formula, symmetry, functional, calculated E_gap [eV]
Mg4Ga7AlSn4N16, "I-4, #82", r²SCANh, 2.49